V2AlSb3 (P-4m2)
functional: r²SCAN
formation energy: -0.10 eV per atom

triclinic Li6Ti2O7 (lithium titanium oxide) (P-1)
functional: r²SCAN
formation energy: -2.70 eV per atom

monoclinic PbCoPaO5 (lead cobalt protactinium oxide) (C2/c)
functional: r2SCAN+U
formation energy: -2.34 eV per atom

trigonal ScInSnF6 (scandium indium tin fluoride) (P3m1)
functional: r2SCAN+rVV10
formation energy: -3.06 eV per atom

CsLa(SO4)2 (P-3)
functional: r²SCAN
formation energy: -2.24 eV per atom

Rb2NaScBr6 (I4/m)
functional: r2SCAN+rVV10
formation energy: -1.98 eV per atom

triclinic C16H10BrFO (P-1)
functional: r2SCAN+rVV10
formation energy: -0.10 eV per atom

hexagonal intermetallic Ba3Sr3In2Ga (P-62m)
functional: r²SCAN
formation energy: -0.34 eV per atom

tetragonal intermetallic CrRh6Pt (P4/mmm)
functional: r²SCAN
formation energy: -0.09 eV per atom

hexagonal LaRh6Sn3Si (lanthanum rhodium tin silicide) (P-6m2)
functional: r²SCAN
formation energy: -0.72 eV per atom

trigonal K2(O2)Cl2 (P-3m1)
functional: r2SCAN+rVV10
formation energy: -1.50 eV per atom

trigonal CaLaN (calcium lanthanum nitride) (P3m1)
functional: r2SCAN+rVV10
formation energy: -0.95 eV per atom

Ca6Pd5Ag (Cmmm)
functional: r²SCAN
formation energy: -0.60 eV per atom

triclinic C28H46Pb (P-1)
functional: r2SCAN+rVV10
formation energy: -0.11 eV per atom

tetragonal CaCu2F8 (calcium copper fluoride) (I422)
functional: r²SCAN
formation energy: -2.29 eV per atom

orthorhombic Rb(HF)(H2PO4) (Pna21)
functional: r²SCAN
formation energy: -1.92 eV per atom

tetragonal Ta4Rh5As5 (tantalum rhodium arsenide) (I-4)
functional: r²SCAN
formation energy: -0.59 eV per atom

tetragonal ZrTi2AuN (zirconium titanium gold nitride) (P4/mmm)
functional: r²SCAN
formation energy: -1.12 eV per atom

tetragonal Cs2NbSeBr5 (I4mm)
functional: r2SCAN+rVV10
formation energy: -1.51 eV per atom

trigonal Ca2IrC2 (calcium iridium carbide) (P-3m1)
functional: r²SCAN
formation energy: -0.37 eV per atom

orthorhombic Y12Co5Te (yttrium cobalt telluride) (Immm)
functional: r²SCAN
formation energy: -0.23 eV per atom

trigonal Cs3KCd2Br8 (cesium potassium cadmium bromide) (P-3m1)
functional: r2SCAN+rVV10
formation energy: -1.58 eV per atom

C5H4BrNO (Pna21)
functional: r2SCAN+rVV10
formation energy: -0.15 eV per atom

La2CuZn4Ga3 (P-4m2)
functional: r²SCAN
formation energy: -0.50 eV per atom